Calculated properties

- tetragonal CuZn2Au3Si2Te8 in P-4: perturbation theory (r2SCAN) electronic relative permittivity εel provided to AMSET 13.3